Calculated properties

LaYAsSb(11-20) surface (R3m), d_slab = 4.3 Å by DFT-r2SCAN → surface formation energy 0.9 J/m²